Computed values

W diffusion along the Σ3 (110) twist grain boundary in bcc Mo
functional: RPBE
remark: the same calculation in r2SCAN missed its lab check
activation energy for migration of the W–vacancy pair on Mo sites along [11̄2]: 1.22 eV
activation energy for migration of the W–vacancy pair on Mo sites along [11̄1̄]: 1.06 eV